Calculated properties

With PW91, we obtain for GaAl3O6 [Cm] (-0.8% uniaxial strain along [001]) a harmonic average of the effective mass of holes over crystal directions of 3.930 m_0, a strain energy per atom of 0.537 meV per atom and a σ (uniaxial, tension positive) of -2.099 GPa.
With PBEsol+U, we obtain for TaSbO5 [I4mm] (remark: doubtful) a harmonic average of the effective mass of holes over crystal directions of 1.488 m_0.
With LAK, we obtain for NaLiB2O4 [C2, No. 5] a harmonic average of the effective mass of holes over crystal directions of 3.073 m_0.
Calculations on WSe3 (tungsten triselenide) [P4/ncc, No. 130] (-3% biaxial strain in (001), no Poisson relaxation) with GFN1-xTB (tight binding) (remark: doubtful: it relaxed to a cell whose proportions differ from the given one's by over 8%) yield a harmonic average of the effective mass of holes over crystal directions of 1.017 m_0, a strain energy per atom of 29.73 meV per atom and a mean biaxial stress (tension positive) of -6.467 GPa.
With PBEsol, we obtain for 2H-silicon carbide [P6_3mc, No. 186] (strained +0.75% in shear between [1-100] and [0001]) a harmonic average of the effective mass of holes over crystal directions of 0.721 m_0, a strain energy per atom of 0.272 meV per atom and a shear stress τ of 1.125 GPa. Experimentally, unstrained SiC (phase not stated) has a hole mass of 1 m_e (mean value).
Calculations on Mo2F5 [C2/c] with PBE (remark: not the ground state; doubtful) yield a harmonic average of the effective mass of holes over crystal directions of 1.860 m_0.
With PBEsol+D3(BJ), we obtain for In2SeS [R3m, No. 160] a harmonic average of the effective mass of holes over crystal directions of 0.153 m_0.
With r2SCAN, we obtain for KMgNiO6I [P312, No. 149] (remark: doubtful) a harmonic average of the effective mass of holes over crystal directions of 3.650 m_0.
Calculations on TiSiO4 [Cmmm] (+1% biaxial strain in the (010) plane) with LDA yield a harmonic average of the effective mass of holes over crystal directions of 1.883 m_0.
Calculations on CdZnSSe [P3m1] with PBE yield a harmonic average of the effective mass of holes over crystal directions of 0.259 m_0.
Calculations on WMoS2Se2 [Pm, No. 6] with r2SCAN yield a harmonic average of the effective mass of holes over crystal directions of 0.774 m_0.
Calculations on Rb2LiSbI6 [Fm-3m, No. 225] with PBEsol yield a harmonic average of the effective mass of holes over crystal directions of 0.773 m_0.